Computed values

1. Cu<sub>4</sub>LiNi<sub>7</sub> (space group Pmm2, no. 25): PBEsol volume 10.7 Å³ per atom
2. Cu<sub>3</sub>Sn, film with its surfaces parallel to the (001) planes, about 10 Å thick, with Al for the outermost Sn: r2SCAN work function 4.55 eV
3. C<sub>2</sub>In<sub>2</sub>TaTi<sub>3</sub> (11-20) surface (space group P3m1, no. 156), 7.8 Å film: r2SCAN surface energy 2.38 J/m²
4. Al<sub>2</sub>N<sub>2</sub>NbTi<sub>3</sub> (space group P3m1, no. 156), Sn<sub>Ti</sub> defect (site 1 of 3), 1 in 12: N12 density of states within about 0.4 eV of the Fermi level 0.461 states/eV per atom
5. Cu<sub>2</sub>Na<sub>2</sub>S<sub>4</sub>Zr (010) surface (space group C2/m, no. 12), 3.7 Å film: PBEsol electron affinity 2.94 eV
6. TaS2 (space group R-3m), O substituting for S, 5.56% O: r²SCAN+D3(BJ) (remark: doubtful: the cells may differ in a second way, such as a distortion that only some of them made, so their differences needn't come from the stated change) lattice constant a 3.344 Å, lattice constant c 18.26 Å, change in volume per atom -0.465 %
7. Ge<sub>2</sub>O<sub>8</sub>ScTa (space group I-4, no. 82), V<sub>O</sub> (q = 0) defect (site 2 of 2), 24-atom cell, from the pure elements: MACE-MPA-0 (machine-learned potential) formation energy 3.75 eV
8. Cr<sub>2</sub>CuTi<sub>6</sub>V<sub>6</sub> (space group Fmmm, no. 69): PBEsol net magnetic moment 0.08 μB per atom